First-principles data

Calculations on AlCoMg2 [P6_3/mmc, #194] with r²SCAN yield an E_form of 0.0 eV/atom.

With RPA@r2SCAN, we obtain for CoGeSiTi [Pmn2_1, #31] an E_form of -0.3 eV/atom.

Calculations on Au4Ba3Ca3Cd [Cm, #8] with r²SCAN yield an E_form of -0.6 eV/atom.

With SevenNet-0 (machine-learned potential), we obtain for Co2FeRu5 [Cmmm, #65] (remark: not the ground state; doubtful: it relaxed to a cell whose proportions differ from the given one's by over 8%) an E_form of 0.1 eV/atom.

Calculations on Pt3Pd4Sn [C2/m] with GGA-PBEsol yield an E_form of -0.2 eV/atom.

Calculations on BaCaHN [P6_3mc, #186] with GGA-PBEsol (remark: doubtful: two programs disagree under PBEsol) yield an E_form of -0.5 eV/atom.

Calculations on CaMg3N8Ti4 [P1, #1] with PET-MAD-S 1.6 (machine-learned potential) yield an E_form of -1.5 eV/atom.

With r²SCAN, we obtain for C3Ga2Hf5 [R-3m, #166] an E_form of -1.0 eV/atom.

Calculations on MgIn2O4 [Cmce] with MS1 yield an E_form of -1.8 eV/atom.

Calculations on ScOs2 [Fd-3m] with HSE06 yield an E_form of -0.3 eV/atom.

Calculations on NbPtS2TeSe [P1] (P1 order with 80% unlike pairs) with PET-OMAD-S (machine-learned potential) (remark: doubtful: it includes the strain energy of another functional's geometry) yield an E_form of -0.6 eV/atom.

Calculations on CsF6GeNa [P312, #149] with r²SCAN yield an E_form of -3.0 eV/atom.